First-principles data

Formula, Case, Functional, Remark, Result
clean (110) facet of W, "reaction MoOCl4 → MoOCl3* + Cl* at a full inhibitor layer of aniline (bound by aniline → C6H6N* + ½ H2; 2.0 per nm²), 1.48 nm² cell, gas at 10 Pa", transition-state theory on rev-vdW-DF2//r2SCAN+rVV10, "not checked against measurements; the product can fall back, so it assumes a further step that takes 1 s; with estimated vibrations", "log10(net TOF / s⁻¹) at 250 °C, without competing reactions -2.7; log10(net TOF / s⁻¹) at 400 °C, without competing reactions -2.1; log10(net TOF / s⁻¹) at 550 °C, without competing reactions -1.7"
amorphous SiO2 with 4.1 OH per nm², "reaction C4H12NSi* + NH3 → C4H14N2Si + H* at a full inhibitor layer of bis(dimethylamino)dimethylsilane (bound by SiMe2(NMe2)2 + H* → SiC4H12N* + C2H7N; 2.1 per nm²), 1.45 nm² cell, gas at 10 Pa", transition-state theory on ωB97M-V//r2SCAN+rVV10, r2SCAN+rVV10 missed its lab check on layers' densities and losses; one patch of a glass that a learned potential made; the loss may only thin the layer; the slab has a lower form, "log10(net TOF / s⁻¹) at 150 °C, without competing reactions -11.2; log10(net TOF / s⁻¹) at 250 °C, without competing reactions -9.0; log10(net TOF / s⁻¹) at 350 °C, without competing reactions -7.5; log10(net TOF / s⁻¹) at 450 °C, without competing reactions -6.5"
amorphous Si3N4 with 4.3 F and 4.3 NH per nm², "reaction Ru(tmm)(CO)3 → RuC7H6O3* (in which the surface's Si-N bond parts; Ru(tmm)(CO)3 = tricarbonyl(trimethylenemethane)ruthenium), 1.16 nm² cell, gas at 10 Pa", transition-state theory on optB88-vdW//r2SCAN+rVV10, "r2SCAN+rVV10 missed its lab check on sticking probabilities; its edge-sharing tetrahedra may be unusually reactive; one patch of a glass that a learned potential made; the product can fall back, so it assumes a further step that takes 1 s; the slab has a lower form; with estimated vibrations", "log10(net TOF / s⁻¹) at 150 °C, without competing reactions -15.6; log10(net TOF / s⁻¹) at 250 °C, without competing reactions -13.0; log10(net TOF / s⁻¹) at 350 °C, without competing reactions -12.9; log10(net TOF / s⁻¹) at 450 °C, without competing reactions -13.0"
clean (111) facet of Cu, "reaction HfCp(NMe2)3 → Hf(C5H5)(NMe2)2* + NMe2* (HfCp(NMe2)3 = (cyclopentadienyl)tris(dimethylamido)hafnium) at a full inhibitor layer of hexafluoroacetylacetone (enol) (bound by Hhfac → C5HO2F6* + ½ H2; 2.7 per nm²), 1.48 nm² cell, gas at 10 Pa", transition-state theory on optB88-vdW//r2SCAN+rVV10, "not checked against measurements; from a constrained structure, not a true saddle; the final products' energy is unknown; the inhibitors move aside, over an unknown barrier; with estimated vibrations", "log10(net TOF / s⁻¹) at 150 °C, without competing reactions -28.4; log10(net TOF / s⁻¹) at 250 °C, without competing reactions -24.0; log10(net TOF / s⁻¹) at 350 °C, without competing reactions -21.0"
bare Ru(0001), "reaction SiH(NMe2)3 → Si(NMe2)3* + H* (SiH(NMe2)3 = tris(dimethylamino)silane) at a full inhibitor layer of aniline (bound by aniline → C6H6N* + ½ H2; 1.9 per nm²), less one molecule per cell,, 1.57 nm² cell, gas at 10 Pa", transition-state theory on optB88-vdW//r2SCAN+rVV10, not checked against measurements; an upper limit; with estimated vibrations, "log10(net TOF / s⁻¹) at 150 °C, without competing reactions 4.3; log10(net TOF / s⁻¹) at 250 °C, without competing reactions 4.3; log10(net TOF / s⁻¹) at 350 °C, without competing reactions 4.2"
a-HfO2 slab with 6.7 surface OH per nm², "reaction C2F3O2* + H* → CF3COOH at a full inhibitor layer of CF3COOH (bound by CF3COOH + OH* → C2O2F3* + H2O; 4.2 per nm²), 1.19 nm² cell", transition-state theory on r2SCAN+rVV10, this method missed its lab check on layers' densities and losses; an upper limit; one patch of a glass that a learned potential made; the loss may only thin the layer, "log10(net TOF / s⁻¹) at 150 °C, without competing reactions -7.1; log10(net TOF / s⁻¹) at 250 °C, without competing reactions -3.3; log10(net TOF / s⁻¹) at 350 °C, without competing reactions -0.7; log10(net TOF / s⁻¹) at 450 °C, without competing reactions 1.1"
amorphous Al2O3 with 7.2 OH per nm², "reaction Ru(PhEt)(Et-chd) → Ru(PhEt)* + Et-chd (Ru(PhEt)(Et-chd) = (1-ethyl-1,4-cyclohexadiene)(ethylbenzene)ruthenium), 1.11 nm² cell, gas at 10 Pa", transition-state theory on HSE06-D3(BJ)//r2SCAN+rVV10, "r2SCAN+rVV10 missed its lab check on sticking probabilities; a lower path may exist; an upper limit; from a constrained structure, not a true saddle; one patch of a glass that a learned potential made; the slab has a lower form; with estimated vibrations", "log10(net TOF / s⁻¹) at 150 °C, without competing reactions -18.9; log10(net TOF / s⁻¹) at 250 °C, without competing reactions -15.1; log10(net TOF / s⁻¹) at 350 °C, without competing reactions -13.0; log10(net TOF / s⁻¹) at 450 °C, without competing reactions -11.5"
"TiN (100), bare", "reaction Mo(PhEt)2 → C16H19Mo* + H* (by C-H scission, with the H going to the surface's N; Mo(PhEt)2 = bis(ethylbenzene)molybdenum), 1.16 nm² cell, gas at 10 Pa", transition-state theory on r2SCAN+rVV10, "this method missed its lab check on sticking probabilities; a structure isn't fully relaxed; crowded by its periodic images; the product can fall back, so it assumes a further step that takes 1 s; with estimated vibrations", "log10(net TOF / s⁻¹) at 150 °C, without competing reactions -9.6; log10(net TOF / s⁻¹) at 250 °C, without competing reactions -10.2; log10(net TOF / s⁻¹) at 350 °C, without competing reactions -10.9; log10(net TOF / s⁻¹) at 450 °C, without competing reactions -11.3"